| Crystal | System | Method | Remark | Initial-state Ga 1s core-level binding energy shift relative to the Ga average in the defect-free film [eV] | Initial-state Ga 1s core-level binding energy shift relative to the same atom in the defect-free structure [eV] |
|---|---|---|---|---|---|
| amorphous In-Ga-O with In:Ga = 1:1 | Ga atom (bonded to 4 O; to 5 O without the defect; 2.44 Å from the defect) at interstitial H (charge -1; as a hydroxyl; nearest metals Ga at 2.4 Å, Ga at 2.4 Å, Ga at 2.6 Å, In at 2.9 Å and In at 3.1 Å) | r²SCAN | not checked against measurements; a learned potential made the glass; it may ionize in a larger cell; metals trap two of the electrons, and in HSE06 such forms are almost never as stable as charge +1; includes a lasting rearrangement of the glass; without the cell's charged background, about 0.2 eV higher per unit of positive charge; with the core hole its sign may differ | 0.22 | 0.34 |
| amorphous Ga-Zn oxide (Ga:Zn = 1:2) | Ga atom (bonded to 4 O; 2.95 Å from the defect) at an O vacancy (charge 0; the missing O was bonded to 4 Zn; nearest metals Zn at 1.5 Å, Zn at 1.5 Å, Zn at 1.8 Å, Ga at 2.9 Å and Zn at 3.0 Å) | r²SCAN | not checked against measurements; a learned potential made the glass; with the core hole its sign may differ | -0.75 | -0.40 |
| low-density amorphous structure of InGaZnO4 at 5.53 grams per cubic centimetre | Ga atom (bonded to 4 O; 3.78 Å from the defect) at an O vacancy holding two H (charge +2; as one H on metal and a hydroxyl; the missing O was bonded to 2 In and 1 Zn; nearest metals In at 2.1 Å, In at 2.1 Å, Zn at 2.6 Å, Zn at 3.6 Å and Zn at 3.6 Å) | r²SCAN | not checked against measurements; a learned potential made the glass; without the cell's charged background, about 0.2 eV higher per unit of positive charge; with the core hole its sign may differ | -0.31 | 0.01 |
| amorphous In-Ga-Zn oxide (In:Ga:Zn = 1:4:1) | Ga atom (bonded to 4 O; 3.41 Å from the defect) at an O vacancy (charge 0; the missing O was bonded to 1 In and 2 Ga; nearest metals Ga at 1.3 Å, Ga at 1.7 Å, In at 2.5 Å, Ga at 3.1 Å and Ga at 3.4 Å) | r²SCAN | not checked against measurements; a learned potential made the glass; with the core hole its sign may differ | -0.38 | -0.07 |
| amorphous In-Ga oxide (In:Ga = 1:2) | Ga atom (bonded to 5 O; 3.46 Å from the defect) at an O vacancy holding one H (charge +1; as H on metal; the missing O was bonded to 1 In and 3 Ga; nearest metals Ga at 2.1 Å, Ga at 2.1 Å, In at 2.2 Å, Ga at 2.4 Å and Ga at 3.2 Å) | r²SCAN | not checked against measurements; a learned potential made the glass; without the cell's charged background, about 0.2 eV higher per unit of positive charge; with the core hole its sign may differ | 0.12 | 0.07 |
| a-InGaZnO (In:Ga:Zn = 1:2:1) | Ga atom (bonded to 4 O and 1 H; to 4 O without the defect; 1.95 Å from the defect) at an O vacancy holding two H (charge 0; as two H on metals; the missing O was bonded to 3 In; nearest metals In at 2.1 Å, In at 2.1 Å, In at 2.1 Å, Ga at 3.2 Å and Zn at 3.7 Å) | r²SCAN | not checked against measurements; a learned potential made the glass; with the core hole its sign may differ | 0.22 | 0.10 |
| a-InGaZnO (In:Ga:Zn = 1:3:6) | Ga atom (with a share of the trapped electrons; neighbours O at 1.87, 1.92 and 1.92 Å; nearest metal Zn at 2.56 Å; 1.68 Å from the defect) at an O vacancy (charge 0; the missing O was bonded to 1 In, 1 Ga and 2 Zn; nearest metals Ga at 1.7 Å, Zn at 1.7 Å, Zn at 1.9 Å, In at 2.8 Å and Ga at 3.5 Å) | r²SCAN | not checked against measurements; a learned potential made the glass; with the core hole its sign may differ | 0.22 | 0.24 |
| a-InGaZnO (In:Ga:Zn = 3:1:2) | Ga atom (bonded to 4 O; 2.89 Å from the defect) at interstitial H (charge -1; as H on metal; nearest metals Zn at 1.7 Å, In at 2.0 Å, Ga at 2.9 Å, Zn at 2.9 Å and Zn at 3.2 Å) | r²SCAN | not checked against measurements; a learned potential made the glass; usually not the lowest form at this charge; without the cell's charged background, about 0.2 eV higher per unit of positive charge; with the core hole its sign may differ | -0.05 | -0.01 |
| a-InGaZnO (In:Ga:Zn = 1:1:4) | Ga atom (bonded to 4 O; 3.38 Å from the defect) at an O vacancy holding one H (charge -1; as H on metal; the missing O was bonded to 2 Ga and 1 Zn; nearest metals Ga at 1.8 Å, Zn at 1.9 Å, Ga at 2.7 Å, Ga at 3.1 Å and Ga at 3.4 Å) | r²SCAN | not checked against measurements; a learned potential made the glass; it may ionize in a larger cell; metals trap two of the electrons, and in HSE06 such forms are almost never as stable as charge +1; without the cell's charged background, about 0.2 eV higher per unit of positive charge; with the core hole its sign may differ | 0.32 | -0.02 |
| amorphous Ga-Zn-O with Ga:Zn = 5:1 | Ga atom (bonded to 5 O; 2.77 Å from the defect) at interstitial H (charge -1; as H on metal; nearest metals Ga at 1.6 Å, Ga at 2.5 Å, Ga at 2.8 Å, Ga at 3.0 Å and Ga at 3.3 Å) | r²SCAN | not checked against measurements; a learned potential made the glass; usually not the lowest form at this charge; without the cell's charged background, about 0.2 eV higher per unit of positive charge; with the core hole its sign may differ | -0.56 | -0.18 |
| amorphous In-Ga-O with In:Ga = 3:1 | Ga atom (bonded to 4 O; 3.19 Å from the defect) at an O vacancy (charge 0; the missing O was bonded to 1 In and 2 Ga; nearest metals Ga at 1.6 Å, Ga at 1.9 Å, In at 2.0 Å, Ga at 3.2 Å and In at 3.2 Å) | r²SCAN | not checked against measurements; a learned potential made the glass; with the core hole its sign may differ | -0.28 | -0.07 |
| amorphous In-Ga-Zn oxide (In:Ga:Zn = 3:1:1) | Ga atom (bonded to 4 O; 2.35 Å from the defect) at an O vacancy holding two H (charge +2; as one H on metal and a hydroxyl; the missing O was bonded to 3 In and 1 Ga; nearest metals Ga at 1.7 Å, In at 2.3 Å, In at 2.6 Å, In at 2.9 Å and In at 3.3 Å) | r²SCAN | not checked against measurements; a learned potential made the glass; without the cell's charged background, about 0.2 eV higher per unit of positive charge; with the core hole its sign may differ | 0.04 | 0.24 |
| a-InGaZnO (In:Ga:Zn = 2:2:1) | Ga atom (bonded to 5 O; 3.25 Å from the defect) at interstitial H (charge -1; as H on metal; nearest metals Ga at 1.6 Å, In at 1.9 Å, Ga at 2.7 Å, Zn at 3.1 Å and Ga at 3.2 Å) | r²SCAN | not checked against measurements; a learned potential made the glass; usually not the lowest form at this charge; without the cell's charged background, about 0.2 eV higher per unit of positive charge; with the core hole its sign may differ | 0.39 | -0.11 |
| a-InGaZnO (In:Ga:Zn = 1:3:2) | Ga atom (bonded to 4 O; 2.73 Å from the defect) at interstitial H (charge -1; as a hydroxyl; nearest metals Ga at 2.3 Å, Zn at 2.6 Å, Ga at 2.7 Å, Zn at 2.9 Å and Zn at 3.3 Å) | r²SCAN | not checked against measurements; a learned potential made the glass; metals trap two of the electrons, and in HSE06 such forms are almost never as stable as charge +1; without the cell's charged background, about 0.2 eV higher per unit of positive charge; with the core hole its sign may differ | 0.05 | 0.11 |
| a-Ga2O3 | Ga atom (bonded to 5 O; 3.22 Å from the defect) at an O vacancy (charge +2; the missing O was bonded to 3 Ga; nearest metals Ga at 2.6 Å, Ga at 2.8 Å, Ga at 2.8 Å, Ga at 3.0 Å and Ga at 3.2 Å) | r²SCAN | not checked against measurements; a learned potential made the glass; without the cell's charged background, about 0.2 eV higher per unit of positive charge; with the core hole its sign may differ | 0.58 | 0.40 |
| a-InGaZnO (In:Ga:Zn = 2:1:3) | Ga atom (bonded to 4 O; 3.40 Å from the defect) at interstitial H (charge +1; as a hydroxyl; nearest metals Zn at 2.5 Å, Zn at 2.5 Å, In at 2.7 Å, Zn at 2.7 Å and In at 3.0 Å) | r²SCAN | not checked against measurements; a learned potential made the glass; without the cell's charged background, about 0.2 eV higher per unit of positive charge; with the core hole its sign may differ | 0.33 | -0.01 |
| a-InGaZnO (In:Ga:Zn = 2:1:1) | Ga atom (with a share of the trapped electrons; neighbours O at 1.88, 1.89 and 1.99 Å; nearest metal In at 2.80 Å; 1.66 Å from the defect) at an O vacancy (charge 0; the missing O was bonded to 2 In, 1 Ga and 1 Zn; nearest metals Ga at 1.7 Å, In at 2.0 Å, In at 2.2 Å, Zn at 2.2 Å and Zn at 3.1 Å) | r²SCAN | not checked against measurements; a learned potential made the glass; it may ionize in a larger cell; with the core hole its sign may differ | 0.44 | 0.11 |
| amorphous In-Ga-Zn oxide (In:Ga:Zn = 1:1:2) | Ga atom (with a share of the trapped electrons; neighbours O at 1.87, 1.90 and 1.93 Å; nearest metal Zn at 2.53 Å; 1.55 Å from the defect) at an O vacancy (charge 0; the missing O was bonded to 1 Ga and 2 Zn; nearest metals Ga at 1.5 Å, Zn at 1.6 Å, Zn at 1.7 Å, Zn at 3.2 Å and Ga at 3.3 Å) | r²SCAN | not checked against measurements; a learned potential made the glass; with the core hole its sign may differ | 0.16 | 0.43 |
| amorphous Ga-Zn-O with Ga:Zn = 1:5 | Ga atom (neighbours O at 1.82, 1.84, 1.88 and 1.89 Å; nearest metal Zn at 3.05 Å; 2.28 Å from the defect) at interstitial H (charge +1; as a hydroxyl; nearest metals Ga at 2.3 Å, Zn at 2.6 Å, Ga at 2.7 Å, Zn at 2.9 Å and Zn at 3.1 Å) | r²SCAN | not checked against measurements; a learned potential made the glass; without the cell's charged background, about 0.2 eV higher per unit of positive charge; with the core hole its sign may differ | -0.02 | 0.41 |
| a-InGaZnO (In:Ga:Zn = 3:2:1) | Ga atom (bonded to 4 O; 3.20 Å from the defect) at interstitial H (charge -1; as H on metal; nearest metals In at 1.7 Å, Zn at 2.8 Å, In at 3.1 Å, Ga at 3.2 Å and Ga at 3.2 Å) | r²SCAN | not checked against measurements; a learned potential made the glass; usually not the lowest form at this charge; without the cell's charged background, about 0.2 eV higher per unit of positive charge; with the core hole its sign may differ | -0.27 | -0.16 |
| a-InGaZnO (In:Ga:Zn = 10:1:1) | Ga atom (bonded to 4 O; 3.03 Å from the defect) at interstitial H (charge -1; as H on metal; nearest metals In at 1.9 Å, In at 2.0 Å, Ga at 2.8 Å, Ga at 3.0 Å and In at 3.1 Å) | r²SCAN | not checked against measurements; a learned potential made the glass; usually not the lowest form at this charge; without the cell's charged background, about 0.2 eV higher per unit of positive charge; with the core hole its sign may differ | 0.00 | -0.19 |